First-principles data

Task: estimate the WC result for NaClF (I4/mmm).
Answer: hole effective mass (harmonic mean over directions) 1.773 mₑ